Computed values

compound, system, method, remark, "Al 2p3/2 binding energy (referenced to the vacuum level, calibrated to one measured line) [eV]"
amorphous Al2O3 with 7.2 F per nm², surface Al atom (bonded to 4 O and 2 F; 2.7 Å below the surface's top heavy atom), HSE06 ΔSCF on r2SCAN+rVV10 geometries, "its lab check passed, but had no case like this; one small patch, and a learned potential made the glass; the surface is metastable, as it has a lower form; its calibration, in a metal, may not carry over", 81.95